Calculated properties

## W2MoReS8 (Pmm2, #25)
GFN1-xTB (tight binding) results
remark: doubtful: it relaxed to a cell whose proportions differ from the given one's by over 8%; without LO-TO splitting
highest Γ-point phonon frequency: 425 cm^-1

## Bi6Se2Te7 (C2/m)
r2SCAN+D3(BJ) results
hole effective mass mh* harmonically averaged over directions: 0.205 m_0